Task: estimate the hybrid DFT (HSE06) result for (NH4)3CsSn4F12 (P1).
Answer: computed bandgap 4.3 eV

Task: estimate the DFT (r2SCAN) result for Pt15Zn13Al4 (P4mm).
Answer: ρ_calc 14.16 g/cm3, decomposition energy (negative if stable) 37 meV/atom, E_coh 4.41 eV atom⁻¹ and density of states at the Fermi energy 0.25 per eV per atom

Task: estimate the r²SCAN+rVV10 result for AgAlSeS (Pna2_1).
Answer: mean atomic volume 23 Å^3/atom

Q: What does DFT-PBEsol give for TiW3 (Fm-3m)?
A: The magnetic moment is 0.0 μB/atom.